| compound | case | method | remark | mean size of the quadrupole coupling C_Q of ⁶⁷Zn (highest of 7 quenched samples) [MHz] | scatter (1σ) of the mean size of the quadrupole coupling C_Q of ⁶⁷Zn (over 7 quenched samples) [MHz] | mean size of the quadrupole coupling C_Q of ⁷¹Ga (mean over 7 quenched samples) [MHz] | mean size of the quadrupole coupling C_Q of ⁷¹Ga (lowest of 7 quenched samples) [MHz] | mean size of the quadrupole coupling C_Q of ⁷¹Ga (highest of 7 quenched samples) [MHz] | scatter (1σ) of the mean size of the quadrupole coupling C_Q of ⁷¹Ga (over 7 quenched samples) [MHz] |
|---|---|---|---|---|---|---|---|---|---|
| amorphous multicomponent oxide with In, Ga and Zn cations in a mole ratio of 10:1:1 | undefected | r2SCAN with semicore states | such values missed their lab check; a learned potential made the glass | 28.2 | 4.4 | 15.9 | 12.9 | 18.3 | 2.2 |